Task: estimate the HISS result for Si on C's site near the interface of SiO2 on 4H-SiC(1-100) (2.1 Å into the 4H-SiC from interface 2, at a site bonded to 4 Si) (remark: one site in one model; a metastable level in HSE06; the same calculation in HSE06 missed its lab check).
Answer: Fermi level above the 4H-SiC VBM at which charge states +1 and 0 have equal formation energy 0.54 eV